{"compound": "Hf4NbMoC6", "space_group": "C2/m, no. 12", "method": "HSE06", "remark": "doubtful: the cell and its end members may not have kept one structure", "E_mix (ref. Hf2NbC3 and Hf2MoC3, both P-3m1) [meV atom⁻¹]": 3.593}